{"formula": "orthorhombic Ba5In2Sn", "sg": "Fmmm, No. 69", "xc": "r²SCAN+SOC", "density of states within about 0.4 eV of the Fermi energy [states/eV per atom]": 0.948}
{"formula": "TiTaW2", "sg": "F-43m", "case": "(110) surface, 11.2 Å film", "xc": "N12", "electron work function [eV]": 4.4}
{"formula": "layered hexagonal MgMoN2", "case": "ruthenium incorporated on the magnesium sublattice, 1-in-8 replacement", "xc": "DFT (PBEsol)", "energy of substitution [eV]": 4.9}
{"formula": "monoclinic Ti3Nb2C4", "sg": "C2/m, No. 12", "case": "boron incorporated on the carbon sublattice (next to 1 Nb and 5 Ti), 1-in-12 replacement", "xc": "r2SCAN meta-GGA", "density of states within about 0.4 eV of the Fermi energy [states/eV per atom]": 0.330}
{"formula": "orthorhombic Fe2HfSi2", "sg": "Pbcm, No. 57", "case": "(010) surface plane, 3.5 Å thick", "xc": "DFT (PBEsol)", "magnetic moment per atom [Bohr magnetons per atom]": 0.2}
{"formula": "Zr4N5", "sg": "C2/m", "case": "(001) surface, 13.6 Å film", "xc": "PET-MAD-S 1.6 (machine-learned potential)", "surface energy per unit area [J/m²]": 1.4}
{"formula": "rhombohedral Ti3Mo2", "sg": "R-3m, No. 166", "case": "(0001) surface plane, 13.7 Å thick", "xc": "DFT (PBEsol)", "electron work function [eV]": 3.7}
{"formula": "trigonal ScHf3Al8", "sg": "P3m1, No. 156", "case": "neutral vacancy on the aluminum sublattice (site 3 of 4), 36 atoms per supercell", "xc": "r2SCAN meta-GGA", "density of states within about 0.4 eV of the Fermi energy [states/eV per atom]": 0.495}